Calculated properties

When AuIrV5Nb (Pmm2) is calculated with DFT-r2SCAN, the density of states N(E) averaged over approximately E_F ± 0.4 eV is 1.025 states/eV per atom, the G_VRH is 101.0 GPa, the isotropic Young's modulus in the Voigt–Reuss–Hill (VRH) scheme is 263.5 GPa, the ΔE_mix vs. Pm-3 V6IrAu and Pm-3 Nb6IrAu is 34.69 meV atom⁻¹, the Poisson's ratio ν_H in the Hill approximation is 0.304 and the longitudinal wave velocity of the polycrystalline aggregate is 5.822 km s⁻¹.

When neutral antisite W on the Ta sublattice (next to 9 Ta and 5 W) in W3Ta4 (I4/mmm) (35-atom cell) is calculated with DFT-r2SCAN, the density of states N(E) averaged over approximately E_F ± 0.4 eV is 0.778 states/eV per atom.

When Cu2BeCl4 (I-42m) is calculated with GFN1-xTB (tight binding), the c44 is 14.25 GPa, the Poisson's ratio ν_H in the Hill approximation is 0.366, the longitudinal wave velocity of the polycrystalline aggregate is 3.931 km s⁻¹, the transverse wave speed c_T in a polycrystalline solid is 1.808 km s⁻¹ and the elastic Debye temperature θ_D is 218.3 K.

We ran DFT-PBEsol on AgNiSe3 (C2/m) and found that its bulk modulus is 90 GPa.

We ran HSE06+D3(BJ) on ordered Hf0.5Ti0.5Se1.25Te0.75 (Pm) and found that its calculated E_gap is 0.00 eV.

When a CuAuBa2As2(11-20) slab (P-6m2) (6.6 Å film) is calculated with DFT-HSE06, the calculated minimum direct energy gap is 0.595 eV.

We ran DD-RSH-CAM on Sn2GeSi9 (P1) and found that its calculated largest E_g near the Fermi energy is 0.627 eV and its calculated energy of the lowest unoccupied state relative to the highest occupied state is 0.627 eV.

We ran BLYP on an ordered PbSe0.5Te0.5(100) slab (I41/amd) (9.4 Å film) and found that its ionization energy is 4.14 eV.

We ran DFT-PBEsol on a Mo3Ti4(10-11) slab (R-3m) (11.3 Å film) and found that its E_surf is 2.40 J/m2.

We ran DD-r2SCANH on a neutral missing Zn atom (site 1 of 2) in Zn3Cs2S4 (Ibam) (36-atom cell) and found that its calculated largest E_g near the Fermi energy is 3.420 eV, its total magnetization of the cell is 2 Bohr magnetons and its maximum spin magnetic moment on a single atom is 0.390 Bohr magnetons.

We ran DFT (LDA) on a GeSi5(010) slab (P21/m) (5.8 Å film, hydrogen-capped) (remark: doubtful: it includes the strain energy of another functional's geometry) and found that its γ (relative to bulk and molecular H2) is 0.131 J/m2.

When Zn4AuAgY6 (I4/mmm) is calculated with DFT (LDA), the cell volume per atom is 21.2 Å³ per atom.

When a substitutional W dopant (site 1 of 2) in germanium (P43212) (1 in 48) is calculated with WC (remark: doubtful: it includes the strain energy of another functional's geometry), the substitution energy E_sub is 3.69 eV.

We ran DFT-PBEsol on a substitutional Si impurity at the Ga site in Ga3Ru2La (P6/mmm) (1 in 18) and found that its density of states N(E) averaged over approximately E_F ± 0.4 eV is 0.789 states/eV per atom.

We ran DFT-HSE06 on an ordered W0.5Mo0.5GeSi(110) slab (P4/mmm) (6.9 Å film) and found that its density of states N(E) averaged over approximately E_F ± 0.2 eV is 0.593 states/eV per atom.

We ran PET-OMat-S (machine-learned potential) on the (100) surface of HfCoPt2 (I4/mmm) (5.8 Å film) and found that its E_surf is 2.12 J/m2.

When a substitutional Pb impurity at the Si site in V2LaSi2C (P4/mmm) (1 in 8) is calculated with OFR2 (remark: doubtful: it includes the strain energy of another functional's geometry), the substitution energy E_sub is 1.76 eV.

We ran r2SCAN+SOC on a substitutional Ag impurity at the Rh site (next to 8 Ti) in Rh2MoTi3 (P-3m1) (1 in 12) (remark: doubtful: it includes the strain energy of another functional's geometry) and found that its substitution energy E_sub is 2.65 eV.

When a ZnSnO2(001) slab (P-1) (13.3 Å film) is calculated with DFT-HSE06, the ionization energy is 5.76 eV.

When neutral antisite I on the Cl sublattice in Y2H2ClI3 (P3m1) (32-atom cell, from the pure elements) is calculated with HSE06+D3(BJ) (remark: doubtful: it includes the strain energy of another functional's geometry), the E_f is 0.62 eV.

When neutral interstitial H in ordered Ga2Ge0.5Si0.5O5 (P-1) (32-atom cell) is calculated with DFT-HSE06, the calculated largest E_g near the Fermi energy is 4.454 eV and the calculated energy of the lowest unoccupied state relative to the highest occupied state is 0.000 eV.

When a ZnZr4Hf(110) slab (P4/mmm) (4.4 Å film) is calculated with r2SCAN+SOC, the work function Φ is 4.01 eV.

When a substitutional O impurity at the N site in GaTi7N2 (Fm-3m) (1 in 8) is calculated with DFT-r2SCAN (remark: doubtful: the average over energy may be far from the value at the Fermi level itself, and can even change the other way), the density of states N(E) averaged over approximately E_F ± 0.4 eV is 0.818 states/eV per atom.

When the (10-10) surface of Ti3TaSn2 (P-3m1) (8.1 Å film) is calculated with DFT-HSE06, the work function Φ is 4.28 eV.